Computed values

At the r2SCAN+rVV10 level, AlMe2Cl adsorbed on graphite(0001) (molecular adsorbate, areal density 0.77 nm⁻²) shows a net charge of the adsorbed species by Bader partitioning of -0.01 e and an adsorbate-induced work-function shift, Δφ of 0.24 eV.

At the r2SCAN level, yttrium-doped wurtzite Al0.67Sc0.33N (8.33% of cation sites) ((0001) epitaxial film, -2% biaxial strain, alloy modeled by one Al28Sc16Y4N48 SQS) (remark: not checked against measurements) shows a lattice constant a of 3.262 Å and a unit-cell dimension along the c axis of 5.165 Å.

At the r2SCAN level, the asymmetric 51.7° grain boundary (6 -8 5)/(2 0 -1) (Σ25) in CsCl-type RuAl shows a Vxs/A of 0.28 Å, a shortest Al–Al interatomic distance of 2.48 Å, a nearest-neighbour Al–Ru spacing (minimum) of 2.37 Å and a shortest Ru–Ru interatomic distance of 2.46 Å.

At the RPBE on rescaled rev-vdW-DF2 geometries level, Ge in place of one Al atom 4.2 Å below the Al/Ni-terminated NiAl(110) surface (remark: the same calculation in rev-vdW-DF2 missed its lab check on pure metals) shows a Ge_Al defect formation energy with chemical potentials from solid Ge and solid Al of 1.09 eV.

At the PBEsol on HSE06 geometries level, In on Hf's site next to a vacancy of O in monoclinic HfO2 [P21/c] (charge -2, spin 1/2, on the O site with 3 Hf at a mean 2.08 Å, about C1 symmetry, nucleus: O with 4 Hf at 2.13 to 2.26 Å, 2.2 Å from the atom with the most spin) shows an isotropic part of the ¹⁷O hyperfine tensor of -0.17 MHz, an anisotropic part b of the ¹⁷O hyperfine interaction (A∥ = a_iso + 2b) of -5.57 MHz, a ¹⁷O NQCC of -0.31 MHz and a spin-up minus spin-down electron count in the atom's Voronoi cell of 0.071 electrons.

According to PBEsol + dilute-defect thermodynamics, a Ca(Al) center in Al2Ca [Fd-3m, #227] (remark: not checked against measurements) has an E_f^eff (300 °C, stoichiometric) of 1.64 eV, an apparent defect formation energy at 300 °C, 0.2 at.% excess Al of 2.97 eV and an apparent defect formation energy at 300 °C, 0.2 at.% excess Ca of 0.00 eV.

According to rev-vdW-DF2//r2SCAN+rVV10, the reaction HfCp2Me2 → Hf(C5H5)Me2* + C5H5* (HfCp2Me2 = bis(cyclopentadienyl)dimethylhafnium) on bare Cu(111) (0.88 nm² cell) (remark: not checked against measurements) has a reaction energy from the separated reactants to the adsorbed products of -0.42 eV.

At the harmonic transition-state theory on optB88-vdW//rev-vdW-DF2 level, the elementary step HI(ads) + O(ads) → OH(ads) + I(ads) on Mo(321) (remark: the same calculation in rev-vdW-DF2 missed its lab check on barriers) shows a log10 of the forward rate coefficient in s⁻¹ per surface site at 200 °C, for unit coverages of the reactants of 12.4, a log10 of the forward rate coefficient in s⁻¹ per surface site at 300 °C, for unit coverages of the reactants of 12.4, a log10 of the forward rate coefficient in s⁻¹ per surface site at 400 °C, for unit coverages of the reactants of 12.5 and a common logarithm of the rate constant of the back reaction in s⁻¹ per site, at 300 °C and unit coverages of -1.4.

According to HSE06, interstitial H near the interface of HfO2/SiO2 on Si0.75Ge0.25(001) strained to Si (1.6 Å into the amorphous SiO2 from interface 1, the upper (001) face of Si0.75Ge0.25 against SiO2, bonded to 1 O at charge +1, bonded to 1 Si at charge -1, Fermi level at the VBM of Si0.75Ge0.25, against H2 molecules) (remark: one site in one model; a lower state of another sort isn't counted; its depth differs with its charge; not checked against measurements) has a formation energy, charge state +1 of 1.22 eV.

According to r2SCAN+rVV10 on rescaled rev-vdW-DF2 geometries, the Si-terminated NbSi2(10-12) slab with Zn substituted at one Si site 1.9 Å below the surface (remark: the same calculation in rev-vdW-DF2 missed its lab check on pure metals) has a Zn_Si defect formation energy with chemical potentials from solid Zn and solid Si of 1.38 eV and a segregation energy relative to the equivalent site 4.1 Å below the surface (negative if this site is favored) of 0.24 eV.

According to r2SCAN-D4//ωB97X-D3(BJ), the addition reaction MoO2I2 + HCHO → Mo(HCOO)(OH)I2 in the gas phase (remark: not checked against measurements) has an enthalpy of the singlet transition state for step 2 of 2 relative to the separated reactants at 298 K of 174.2 kJ mol⁻¹.

According to HSE06, a Sb(Al) center in alpha-Al2O3 (ground-state configuration in each charge state) (remark: not checked against measurements) has a defect relaxation volume for q = 0 of 14.2 Å³, a strain derivative of the formation energy in charge state 0 under tensile biaxial strain in the (001) plane of -484 meV/% and a dE_f/dε (uniaxial stress ∥ [100], tensile ε > 0, q = 0) of -170 meV/%.